Q: What does RPBE//r2SCAN+rVV10 give for the reaction N-H* + Ru(EtCp)2 → N-Ru(EtCp)* + EtCpH (Ru(EtCp)2 = bis(ethylcyclopentadienyl)ruthenium) on θ-phase TaN(0001) capped by one monolayer of NH in the next N positions (cell footprint 0.89 nm²) (remark: not checked against measurements; its electronic state is in doubt)?
A: The E(adsorbed products) − E(separated reactants) is 2.60 eV, the E(separated products) − E(separated reactants) is 2.04 eV, the reaction energy including product desorption, relative to the separated reactants, with the surface annealed is 1.95 eV and the desorption energy of the gaseous by-product is -0.56 eV.

Q: What does rev-vdW-DF2//r2SCAN+rVV10 give for the reaction O-[C4H12NSi]* + HfCl4 → O-HfCl3* + [C4H12NSi]Cl at a full inhibitor layer of bis(dimethylamino)dimethylsilane (bound by SiMe2(NMe2)2 + H* → SiC4H12N* + C2H7N; 2.0 per nm²) on Mo native oxide, modeled as a-MoO3 with 4.1 OH/nm² (cell footprint 1.46 nm²) (remark: not checked against measurements; one patch of a glass that a learned potential made)?
A: The E(adsorbed products) − E(separated reactants) is -0.45 eV and the E(separated products) − E(separated reactants) is 0.38 eV.

Q: What does optB88-vdW//r2SCAN+rVV10 give for the reaction RuO4 → RuO4 (which only trades O with the surface, and is left with no bond to it) on (101) surface of α-cristobalite SiO2 with an areal chlorine density of 4.9 nm⁻² (cell footprint 1.63 nm²) (remark: not checked against measurements; a product has no bond to the surface, and might desorb; other bonds change too)?
A: The E(adsorbed products) − E(separated reactants) is -0.39 eV.

Task: estimate the optB88-vdW//r2SCAN+rVV10 result for the reaction [C6H6N]* + MoCl5 → Cl* + [C6H6N]MoCl4 at a full inhibitor layer of aniline (bound by aniline → C6H6N* + H*; 3.6 per nm²) on clean (111) face of CoSi2 exposing a Si-Co-Si triple layer (cell footprint 1.10 nm²) (remark: not checked against measurements).
Answer: E(adsorbed products) − E(separated reactants) 0.47 eV and E(separated products) − E(separated reactants) 0.17 eV

Q: What does optB88-vdW//r2SCAN+rVV10 give for the reaction SiMe3(NMe2) → SiMe3* + NMe2* (SiMe3(NMe2) = (dimethylamino)trimethylsilane) on Rh(111) (clean surface) (cell footprint 0.99 nm²) (remark: not checked against measurements; its electronic state is in doubt; r2SCAN+rVV10's magnetism here may be an artefact)?
A: The E(adsorbed products) − E(separated reactants) is -1.54 eV.

Task: estimate the rev-vdW-DF2//r2SCAN+rVV10 result for the reaction O-[C3H9Si]* + HfCl4 → O-HfCl3* + [C3H9Si]Cl at a full inhibitor layer of (dimethylamino)trimethylsilane (bound by SiMe3(NMe2) + H* → SiC3H9* + C2H7N; 2.8 per nm²), less one molecule per cell, on hydroxylated wz-ZnO(0001) slab with a bridging OH surface density of 5.6 nm⁻² (cell footprint 1.44 nm²) (remark: not checked against measurements; other bonds change too; the polar slab has an unscreened field).
Answer: E(adsorbed products) − E(separated reactants) -1.41 eV and E(separated products) − E(separated reactants) -1.44 eV

Q: What does HSE06-D3(BJ)//r2SCAN+rVV10 give for the reaction SiPh(OMe)3 → SiPh(OMe)2* + OMe* (with one of the surface's OH pulled off it and onto the Si, so that the unit has no bond to the surface; SiPh(OMe)3 = trimethoxy(phenyl)silane) on a-Al2O3 (7.2 OH/nm²) (cell footprint 2.22 nm²) (remark: not checked against measurements; a product has no bond to the surface, and might desorb; one patch of a glass that a learned potential made; the slab has a lower form)?
A: The E(adsorbed products) − E(separated reactants) is -1.23 eV.

Q: What does rev-vdW-DF2//r2SCAN+rVV10 give for the reaction Ru(C5H5)* + H2 → RuH* + CpH on β-Si3N4(0001) with 6.0 OH and 6.0 NH per nm², carrying the product of O-H* + RuCp2 → O-Ru(C5H5)* + CpH (1.50 nm² cell) (remark: not checked against measurements; the slab has a lower form)?
A: The E(separated products) − E(separated reactants) is 2.67 eV.

Task: estimate the r2SCAN+rVV10 result for the reaction C6H5S* + H2 → PhSH + H* at a full inhibitor layer of benzenethiol (bound by PhSH → C6H5S* + ½ H2; 2.8 per nm²) on bare TiN(100) surface (cell footprint 1.78 nm²) (remark: this method missed its lab check on layers' densities and losses; other bonds change too).
Answer: E(separated products) − E(separated reactants) 2.27 eV and desorption energy of the gaseous by-product 1.56 eV

Task: estimate the optB88-vdW//r2SCAN+rVV10 result for the reaction MoOF3* + H2 → MoHOF2* + HF on wurtzite CoO(0001) with 5.7 bridging OH per nm² (a model of cobalt's native oxide), carrying the product of MoOF4 → MoOF3* + F* (cell footprint 1.40 nm²) (remark: not checked against measurements; its electronic state is in doubt; the precursor's own reaction is doubtful; this method nearly closes the oxide's gap).
Answer: E(adsorbed products) − E(separated reactants) 1.14 eV and desorption energy of the gaseous by-product 0.43 eV

Task: estimate the rev-vdW-DF2//r2SCAN+rVV10 result for the reaction C5H15N2Si* → CH3* + C4H12N2Si* at a full inhibitor layer of tris(dimethylamino)(methyl)silane (bound by SiMe(NMe2)3 → SiC5H15N2* + C2H6N*; 1.3 per nm²) on W(110) (clean surface) (cell footprint 1.48 nm²) (remark: r2SCAN+rVV10 missed its lab check on layers' densities and losses; the products may lie far above their lowest places).
Answer: reaction energy with products adsorbed 1.05 eV

Q: What does optB88-vdW//r2SCAN+rVV10 give for the reaction [C4H9S]* + Ru(tmm)(CO)3 → [C4H9S]Ru(tmm)(CO)2* + CO (Ru(tmm)(CO)3 = tricarbonyl(trimethylenemethane)ruthenium) at a full inhibitor layer of butanethiol (bound by BuSH → C4H9S* + H*; 4.4 per nm²), less one molecule per cell, on pristine NiSi(010) in the Pnma setting, where b is the smallest lattice parameter (cell footprint 1.13 nm²) (remark: not checked against measurements; a spectator ligand has slipped on or left its metal; other bonds change too; the reference layer relaxed to a lower form; the slab has a lower form)?
A: The E(adsorbed products) − E(separated reactants) is 0.98 eV and the E(separated products) − E(separated reactants) is 2.61 eV.

Q: What does rev-vdW-DF2//r2SCAN+rVV10 give for the reaction Ru(tmm)(CO)3 → Ru(tmm)(CO)2* + CO* (Ru(tmm)(CO)3 = tricarbonyl(trimethylenemethane)ruthenium) at a full inhibitor layer of aniline (bound by aniline → C6H6N* + ½ H2; 4.0 per nm²), less one molecule per cell, on (2×2)-O/Ru(0001) with 1/4 ML of O at hcp sites (cell footprint 1.76 nm²) (remark: not checked against measurements)?
A: The E(adsorbed products) − E(separated reactants) is -0.69 eV.

Task: estimate the optB88-vdW//r2SCAN+rVV10 result for the reaction Ru(EtCp)2 → C14H17Ru* + H* (by C-H scission; Ru(EtCp)2 = bis(ethylcyclopentadienyl)ruthenium) at a full inhibitor layer of acetic acid (bound by AcOH + OH* → C2H3O2* + H2O; 3.8 per nm²) on native-oxide model for ruthenium consisting of a disordered RuO2 layer on Ru(0001) with 3.8 OH per square nanometre (cell footprint 1.57 nm²) (remark: not checked against measurements; its electronic state is in doubt; one patch of a glass that a learned potential made).
Answer: E(adsorbed products) − E(separated reactants) -0.30 eV

Q: What does rev-vdW-DF2//r2SCAN+rVV10 give for the reaction O-[C3H9Si]* + Hf(NMe2)4 → O-Hf(NMe2)3* + [C3H9Si]NMe2 (Hf(NMe2)4 = tetrakis(dimethylamido)hafnium) at a full inhibitor layer of (dimethylamino)trimethylsilane (bound by SiMe3(NMe2) + H* → SiC3H9* + C2H7N; 3.1 per nm²), less one molecule per cell, on hydroxyl-covered (-111) face of monoclinic-phase HfO2 with 2.3 singly coordinated and 2.3 bridging OH species per nm² (cell footprint 1.31 nm²) (remark: not checked against measurements; the reference layer relaxed to a lower form)?
A: The E(adsorbed products) − E(separated reactants) is 0.34 eV and the E(separated products) − E(separated reactants) is -1.41 eV.

Task: estimate the rev-vdW-DF2//r2SCAN+rVV10 result for the reaction Ru(chd)(CO)3 → Ru(CO)3* + chd* (Ru(chd)(CO)3 = tricarbonyl(1,3-cyclohexadiene)ruthenium) on Co(0001) (clean surface) (cell footprint 0.84 nm²) (remark: not checked against measurements).
Answer: ΔE_rxn (separated reactants → adsorbed products, surface annealed) -2.58 eV